Simulation summary

When a free-standing 0.92 nm diameter [2-1-10] nanowire of TaN (P-6m2) (18 atoms per unit cell, composition Ta9N9, competing magnetic state with local moments up to 0.22 μ_B summing to 0.29 μ_B) is calculated with RPBE on rescaled r²SCAN geometries (remark: functionals differ widely on its moments), the relative energy per 18-atom cell (above its spin state with moments of up to 0.55 μB that sum to 0.9 μB) is 0.004 eV.